r2SCAN+rVV10 run on orthorhombic Li₂PdO₂(001) grown on tetragonal InGaAs₂(001) [zincblende (100)] finished: ideal work of separation = 0.718 J/m2, minimum interfacial distance = 1.97 Å, dipole potential step across the interface = -1.28 eV